DFT results

Task: estimate the LAK on r2SCAN geometries result for an O atom (bonded to 1 In and 2 Ga at 1.84 to 2.21 Å) in a-InGaZnO4 (cooling rate 270 K/ps) (quenched structure 3, no defects) (remark: such values missed their lab check; a learned potential made the glass).
Answer: ¹⁷O NMR quadrupolar coupling parameter C_Q 6.24 MHz